Computed values

| Crystal | Method | Remark | Result |
|---|---|---|---|
| orthorhombic YFeO3(100)/orthorhombic Rh2O3(001) interface | r2SCAN+rVV10 | - | W_sep 3.17 J/m2; shortest nearest-neighbour distance across the interface 1.95 angstrom; interface dipole -1.32 eV |
| CuZn(110)/La2SiO5(100) (X1 oxyorthosilicate type) stack | r2SCAN+rVV10 | this method failed a lab check: a work of adhesion's change between two substrates | W_sep 0.81 J/m2; work of adhesion (capped at twice the metal surface energy) 0.81 J/m2; Young's contact angle 120 ° |
| Co(0001)/SnO2(101) (rutile type) stack | r2SCAN+rVV10 | this method failed a lab check: a work of adhesion's change between two substrates | W_sep 2.38 J/m2; work of adhesion (capped at twice the metal surface energy) 2.38 J/m2; Young's contact angle 94 ° |
| orthorhombic inverse perovskite Sr3SiO(100)/zinc-blende BN(110) interface | r2SCAN+rVV10 | - | W_sep 0.67 J/m2; shortest nearest-neighbour distance across the interface 2.71 angstrom; interface dipole -1.58 eV |
| P4/mmm MnGa(001) on Fm-3m CaF2(111) | r2SCAN+rVV10 | this method failed a lab check: work of separation | W_sep 0.46 J/m2 |
| C2/m NbSb2(001) on Cmc21 Bi2SiO5(100) | r2SCAN+rVV10 | this method failed a lab check: work of separation | W_sep 2.47 J/m2 |
| P4/mbm Hf3Ge2(100) on Im-3m Ta(100) | r2SCAN+rVV10 | - | W_sep 4.26 J/m2; shortest nearest-neighbour distance across the interface 2.59 angstrom; work function difference (Hf3Ge2 minus Ta) -0.48 eV |
| pyrite CuS2(110)/cubic ScPdSb(110) interface | r2SCAN+rVV10 | this method failed a lab check: work of separation | W_sep 2.14 J/m2 |